Calculated properties

With PBEsol, we obtain for tetragonal Au$_6$TaNbS$_8$ (P-4m2, No. 115) an enthalpy of formation of -0.36 eV atom⁻¹. With optB86b-vdW, we obtain for orthorhombic Mo$_2$RuNi (Pmm2, No. 25) a near-Fermi-level density of states (DOS, window half-width ≈ 0.2 eV) of 1.019 states/eV per atom and a Fermi velocity averaged over the Fermi surface of 3.467 10⁵ m/s. With PBEsol, we obtain for orthorhombic B$_2$NP (Pmn2$_1$, No. 31) (-1.5% [010] uniaxial strain) a lowest zone-center optical phonon frequency (negative if imaginary) of 206.6 cm^-1, a mean κ$_{lat}$ (T = 300 K) of 81.13 W m⁻¹ K⁻¹ and an isotropic average of the lattice thermal conductivity tensor at room temperature in the absence of isotopic disorder of 86.01 W m⁻¹ K⁻¹. Calculations on tetragonal MgZnO$_2$ (P-4m2, No. 115) with r2SCAN yield an atomic volume of 11.8 Å³/atom. Calculations on tetragonal SrMg$_2$Cu$_2$ (I4/mmm, No. 139) with r2SCAN yield an enthalpy of formation of -0.05 eV atom⁻¹. With BEEF-vdW, we obtain for hexagonal LiSr$_2$AgSb$_2$ (P-6m2, No. 187) a Hill shear modulus of 25.61 GPa, a VRH Young's modulus of 61.79 GPa, an elastic constant C$_{11}$ of 86.07 GPa, an elastic constant C$_{12}$ of 24.87 GPa and an elastic constant C$_{13}$ of 16.35 GPa. With PBEsol, we obtain for rhombohedral AlGeS$_2$ (R-3m, No. 166) (remark: without LO-TO splitting) a top zone-centre optical mode of 430 cm^-1. With GW (G0W0@r2SCAN), we obtain for orthorhombic NaBiHf$_2$O$_6$ (Imm2, No. 44) (uniaxial ε_[001] = +2%, ε$_⊥$ = 0) a theoretical minimum direct energy gap of 4.942 eV.